Computed values

Calculations on negative charge carriers (e⁻) in Hf3SiO8 (P-43m) with HSE06+SOC yield a Seebeck coefficient at 300 K (doping 1e+18 per cm³) of -650 μV/K, a Seebeck coefficient at 300 K (doping 1e+19 per cm³) of -452 μV/K, a Seebeck coefficient at 300 K (doping 1e+20 per cm³) of -257 μV/K and a Seebeck coefficient at 300 K (doping 1e+21 per cm³) of -96 μV/K.